With r2SCAN-L, we obtain for Hf substituting for Ti in ZrTiPd in I4mm (1 in 9) a density of states N(E) averaged over approximately E_F ± 0.4 eV of 0.799 states/eV per atom.

With WC, we obtain for a neutral Pt vacancy in Pt2CuZn in R-3m (36-atom cell) a density of states N(E) averaged over approximately E_F ± 0.4 eV of 0.475 states/eV per atom.

With r²SCAN, we obtain for Co5Sn7 in I4mm a density of states N(E) averaged over approximately E_F ± 0.4 eV of 0.568 states/eV per atom.

Calculations on cobalt at the copper position (site 1 of 2) in Pt3Cu4 in R3 (1 out of 16) with r2SCAN+rVV10 yield a density of states N(E) averaged over approximately E_F ± 0.4 eV of 0.614 states/eV per atom, a spin polarization around the Fermi energy of -7.71 %, a total spin moment m_s of the cell of 2.946 Bohr magnetons and a largest local spin magnetic moment μ_spin of 2.126 Bohr magnetons.

Calculations on PdNi5Se8 in I-4m2 with MGGAC yield a density of states N(E) averaged over approximately E_F ± 0.4 eV of 0.573 states/eV per atom.

With DFT-LDA, we obtain for antimony at the germanium position in CaGe2P2 in R-3m (1 out of 14) a density of states N(E) averaged over approximately E_F ± 0.4 eV of 0.189 states/eV per atom.

Calculations on ZrHf4Co in P4/mmm with HSE yield a density of states N(E) averaged over approximately E_F ± 0.4 eV of 0.802 states/eV per atom.

With HSE, we obtain for tin at the aluminum position in Y3AlC3 in Pmma (1 out of 4) a density of states N(E) averaged over approximately E_F ± 0.4 eV of 0.243 states/eV per atom.

Calculations on a neutral boron interstitial in HfCoAl2 in P4/mmm (32 atoms/cell) with GGA-PBEsol yield a density of states N(E) averaged over approximately E_F ± 0.4 eV of 0.605 states/eV per atom and a largest local spin magnetic moment μ_spin of 0.254 Bohr magnetons.

With HSE, we obtain for Ta2W2Ir in I4/mmm a density of states N(E) averaged over approximately E_F ± 0.4 eV of 0.578 states/eV per atom.

With DFT-LDA, we obtain for a neutral native lithium interstitial in LiBa3Ru2O9 in P-3m1 (30 atoms/cell) a density of states N(E) averaged over approximately E_F ± 0.4 eV of 0.579 states/eV per atom.

Calculations on Pt2PdAl in P4/mbm with HSE03 yield a density of states N(E) averaged over approximately E_F ± 0.4 eV of 0.469 states/eV per atom.

Calculations on Al5S8 in F-43m with r²SCAN yield a density of states N(E) averaged over approximately E_F ± 0.4 eV of 0.406 states/eV per atom.

With r²SCAN, we obtain for titanium at the germanium position in Heusler FeCo2Ge in Fm-3m (1 out of 8) (remark: doubtful) a density of states N(E) averaged over approximately E_F ± 0.4 eV of 0.314 states/eV per atom and a spin polarization around the Fermi energy of 0.33 %.

With vdW-DF2, we obtain for Hf substituting for Ta in TaRhAl2 in P4/mmm (1 in 8) a density of states N(E) averaged over approximately E_F ± 0.4 eV of 0.340 states/eV per atom.

With r²SCAN, we obtain for tungsten at the titanium position in TiRhAs in P31m (1 out of 9) a density of states N(E) averaged over approximately E_F ± 0.4 eV of 0.558 states/eV per atom.